Computed values

Task: estimate the r²SCAN result for a free-standing 1.24 nm thick (111) film of Cu (Fm-3m) (6 atomic layers, with 9 H atoms/nm² adsorbed in an ordered layer on the top face).
Answer: relaxed interlayer distance between layers 1 and 2 from the top 2.092 angstrom, relaxed interlayer distance between layers 2 and 3 from the top 2.062 angstrom and relaxed interlayer distance between layers 3 and 4 from the top 2.065 angstrom

Task: estimate the ωB97X-D3(BJ) result for gaseous NBr2⁺ (singlet, cation of: nitrogen dibromide).
Answer: distance between the central N atom and a coordinating Br atom 1.747 angstrom and angle between two N–Br bonds 118 degrees

Task: estimate the r²SCAN result for NiAl (CsCl structure) Σ3 (111)[1-10] STGB containing interstitial H (number of solute atoms per unit GB area = 1.76 nm⁻²).
Answer: nearest-neighbor H-Ni distance (shortest) 1.59 angstrom, net atomic charge of the H solute from Bader analysis -0.56 e and segregation-induced normal expansion of the grain boundary, relative to the undecorated boundary 0.04 angstrom

Task: estimate the LAK on r2SCAN geometries result for an O atom (bonded to 4 In; 3.63 Å from the defect) at an O vacancy holding one H (charge -1; as H on metal; the missing O was bonded to 3 In and 1 Zn; nearest metals Zn at 1.8 Å, In at 1.8 Å, In at 2.2 Å, Zn at 2.9 Å and In at 3.2 Å) in non-crystalline In-Zn oxide of metal composition In:Zn = 2:1 (remark: such values missed their lab check; a learned potential made the glass; it may ionize in a larger cell; metals trap two of the electrons, and in HSE06 such forms are almost never as stable as charge +1).
Answer: ¹⁷O quadrupole coupling C_Q (eQV_zz/h) -1.42 MHz

Task: estimate the r²SCAN result for a Ga atom (bonded to 4 O; 3.71 Å from the defect) at an O vacancy (charge +2; the missing O was bonded to 1 In, 1 Ga and 1 Zn; nearest metals Ga at 2.1 Å, Zn at 2.1 Å, In at 2.5 Å, Ga at 3.0 Å and Zn at 3.4 Å) in amorphous InGaZnO4 (remark: not checked against measurements; a learned potential made the glass; without the cell's charged background, about 0.2 eV higher per unit of positive charge; with the core hole its sign may differ).
Answer: initial-state Ga 1s core-level binding energy shift relative to the Ga average in the defect-free film -0.03 eV and Ga 1s binding energy shift in the initial-state approximation, relative to the same atom without the defect 0.16 eV

Q: What does RPBE//rev-vdW-DF2 give for the reaction Si(CH3)(N(C(CH3)(NCH3))(CH3))* → Me-amd* + SiCH3* on Ru(0001) (Me-amd: N,N'-dimethylacetamidinate)?
A: The ETS − EIS, with the adsorbed reactant as initial state is 0.07 eV.

Task: estimate the a collision-limit estimate on CCSD(T)//PBE0-D3(BJ) result for the gas-phase reaction BMe(NH2)2 → B(NH2)2 + Me (remark: not checked against measurements).
Answer: common logarithm of an upper bound on the high-pressure-limit rate constant in s⁻¹ at 200 °C -29.6, common logarithm of an upper bound on the high-pressure-limit rate constant in s⁻¹ at 300 °C -21.1 and common logarithm of an upper bound on the high-pressure-limit rate constant in s⁻¹ at 400 °C -15.2

Task: estimate the r²SCAN result for chromium on a lattice site (Cr_Ge) in germanium-I (most favourable atomic arrangement for each defect charge).
Answer: lowest diagonal component of the elastic dipole tensor in its principal axes, for charge state -1 and a Fermi level at the valence band edge (positive if it swells the crystal) -1.7 eV, intermediate principal component of the defect elastic dipole in charge state -1, Fermi energy at the valence-band maximum, positive for a defect that expands the host -0.9 eV and most positive principal value of the elastic dipole tensor for charge state -1, Fermi level pinned at the VBM (positive for an expansive defect) 6.7 eV

Q: What does HISS give for interstitial Rh in monoclinic HfO2 (P21/c) (net spin 1 μB at charge +2 and 0 μB at charge +1) (remark: such values missed their lab check)?
A: The Eem for electron capture at q = +2 (vertical, if radiative) is 2.69 eV and the vertical photoionization energy for electron emission from charge state +1 is 4.70 eV.

Q: What does GGA-PBEsol give for Sc+W co-substituted Hf0.5Zr0.5O2 with the tetragonal P42/nmc structure (cation-site fractions: 6.25% Sc, 3.12% W) (fully relaxed, single Zr15Hf14Sc2WO64 SQS) (remark: not checked against measurements)?
A: The mean optical dielectric constant is 5.42.

Q: What does PBE0-D3(BJ)//ωB97X-D3(BJ) give for the gas-phase reaction e + MoOCl(OH) → MoO(OH) + Cl⁺ + 2e (remark: not checked against measurements)?
A: The Eth (thermochemical, 0 K) is 17.27 eV.

Q: What does HSE give for interstitial oxygen (O_i) in zinc blende GeSi (F-43m, #216) (ordered model, charge q = 0) (remark: from a small supercell, whose images affect the defect strongly; rough, as an atom is too loosely held to be harmonic)?
A: The k_stretch(O–Si) for the nearest Si is 29.8 eV/Å², the k_stretch(O–Ge) for the nearest Ge is 19.4 eV/Å², the k_stretch(O–Ge) for the 2nd closest Ge atom to O is 1.6 eV/Å², the k_stretch(O–Si) for the 2nd closest Si atom to O is 1.1 eV/Å² and the spring constant for stretching between oxygen and the 3rd closest silicon atom is 1.0 eV/Å².

Task: estimate the binary-encounter-Bethe (BEB) theory on Hartree-Fock orbitals with an ωB97M-V threshold result for gaseous RuO2F2 (name: difluorodioxoruthenium) (remark: not checked against measurements; its ionization threshold is unsure; Hartree-Fock's electronic state may differ from DFT's).
Answer: total electron-impact ionization cross section at the peak 7.83 Å² and incident electron energy at maximum ionization cross section 115 eV

Q: What does PBEsol on HSE06 geometries give for the zinc-arsenic pair (Zn_Si–As_Si) in diamond cubic elemental silicon (Fd-3m, #227) (charge +1, spin 1, about C3v symmetry, nucleus: Zn with 3 Si at 2.43 to 2.44 Å and 1 As at 2.44 Å, part of the defect and with the most spin) (remark: the ground state is unsure; probably depends on the cell's size)?
A: The CQ(⁶⁷Zn) is 1.88 MHz and the integrated spin magnetization in the atom's Voronoi volume is 0.152 electrons.

Q: What does PBE0-D3(BJ)//ωB97X-D3(BJ) give for the gas-phase abstraction SiH2Cl2 + SiCl3 → SiH2Cl + SiCl4?
A: The reaction enthalpy ΔHr (298 K) is 6.8 kJ mol⁻¹.

Task: estimate the r2SCAN-D4//ωB97X-D3(BJ) result for the protonolysis channel of the gas-phase TaCl5 + CH3CH(CH3)OH reaction leading to Ta(CH3CH(CH3)O)Cl4 + HCl (remark: the same calculation in ωB97M-V missed its lab check on activation energies).
Answer: 298 K activation enthalpy for the singlet channel measured from the separated-reactant asymptote -27.2 kJ mol⁻¹